First-principles data

With DFT (r2SCAN), we obtain for a complex of a niobium-on-hafnium substitution and a silicon-on-hafnium substitution in m-HfO2 (charge +1) (remark: such values missed their lab check) an initial-state O 1s binding-energy shift from the perfect crystal (one atom 1.5 Å from the defect's centre) of 0.10 eV, an initial-state O 1s binding-energy shift from the perfect crystal (one atom 1.6 Å from the defect's centre) of -0.20 eV, an initial-state O 1s binding-energy shift from the perfect crystal (one atom 2.0 Å from the defect's centre) of 0.73 eV, an initial-state O 1s binding-energy shift from the perfect crystal (one atom 2.4 Å from the defect's centre, the lower in value of 2 sorts there) of 0.45 eV, an initial-state O 1s binding-energy shift from the perfect crystal (one atom 2.4 Å from the defect's centre, the higher in value of 2 sorts there) of 0.83 eV and an initial-state O 1s binding-energy shift from the perfect crystal (one atom 2.7 Å from the defect's centre) of 0.31 eV.